Calculated properties

Task: estimate the DFT (PBEsol) result for trigonal Sn2AgNi2 (space group P3m1, #156).
Answer: density of states within about 0.2 eV of the Fermi level 0.360 states/eV per atom, shear modulus (Hill average) 50.01 GPa, Young's modulus (Hill average) 132.4 GPa, elastic constant C11 194.8 GPa, elastic constant C12 110.8 GPa and elastic constant C13 75.22 GPa

Q: What does BEEF-vdW give for rhombohedral Pt3Ru2 (space group R-3m, #166)?
A: The density of states within about 0.2 eV of the Fermi level is 1.125 states/eV per atom.

Q: What does DFT (r2SCAN) give for hexagonal SnAuHf4N2 (space group P-6m2, #187)?
A: The density of states within about 0.2 eV of the Fermi level is 0.349 states/eV per atom.

Q: What does DFT (r2SCAN) give for orthorhombic dimanganese nitride (space group Pnnm, #58)?
A: The density of states within about 0.2 eV of the Fermi level is 0.388 states/eV per atom, the spin polarisation near the Fermi level is 12.56 % and the largest spin moment on one atom is 2.516 μB.
In experiments on Mn2N (orthorhombic, Pbcn), the ordered moment is 1.6 μB (for Mn, 120 K).

Task: estimate the DFT-LDA result for orthorhombic ordered Hf0.5Zr0.5N (space group Pmma, #51).
Answer: density of states within about 0.2 eV of the Fermi level 0.272 states/eV per atom

Q: What does vdW-DF-cx give for hexagonal Ti2Ge (space group P-62m, #189)?
A: The density of states within about 0.2 eV of the Fermi level is 0.609 states/eV per atom.

Q: What does DFT-LDA give for hexagonal Zr3Mg (space group P63/mmc, #194) (remark: doubtful: the average over energy may be far from the value at the Fermi level itself, and can even change the other way)?
A: The density of states within about 0.2 eV of the Fermi level is 1.163 states/eV per atom.

Task: estimate the DFT (PBEsol) result for Pt2Mo-type Ni2Mo ((001) plane strained biaxially by -3%).
Answer: density of states within about 0.2 eV of the Fermi level 0.657 states/eV per atom, mean Fermi velocity 3.898 10⁵ m/s, energy relative to the unstrained cell 32.06 meV/atom and mean in-plane stress, positive in tension -14.63 GPa

Task: estimate the WC result for tetragonal GaPt5P (space group P4/mmm, #123) (cell parameters taken from Pt5SnP).
Answer: density of states within about 0.2 eV of the Fermi level 0.194 states/eV per atom

Q: What does r2SCAN+SOC give for Hf3VN (space group Pm-3m) (on the lattice of Hf3TiN)?
A: The density of states within about 0.2 eV of the Fermi level is 0.768 states/eV per atom, the largest spin moment on one atom is 1.698 μB and the largest orbital moment on one atom, in size is 0.106 μB.

Q: What does WC give for TaMo2Ga (space group P4/mmm)?
A: The density of states within about 0.2 eV of the Fermi level is 0.800 states/eV per atom and the mean Fermi velocity is 3.377 10⁵ m/s.

Task: estimate the hybrid DFT (HSE06) result for Al5N2As3 (space group R3m) (on the lattice of Ga5N2As3).
Answer: density of states within about 0.2 eV of the Fermi level 0.038 states/eV per atom

Task: estimate the MS-PBEl result for BaCaN4 (space group C2) (-3% biaxial strain in the (001) plane).
Answer: density of states within about 0.2 eV of the Fermi level 0.472 states/eV per atom

Q: What does hybrid DFT (HSE06) give for rhombohedral AlCuCaBa (space group R3m, #160) (cell parameters taken from BaCaCuGa)?
A: The density of states within about 0.2 eV of the Fermi level is 0.661 states/eV per atom and the mean Fermi velocity is 3.843 10⁵ m/s.

Task: estimate the DFT-LDA result for cubic AlCuPtTi (space group F-43m, #216).
Answer: density of states within about 0.2 eV of the Fermi level 0.417 states/eV per atom and mean Fermi velocity 2.639 10⁵ m/s

Q: What does DFT-LDA give for rhombohedral Ti2GeC (space group R3m, #160)?
A: The density of states within about 0.2 eV of the Fermi level is 0.458 states/eV per atom and the mean Fermi velocity is 4.269 10⁵ m/s.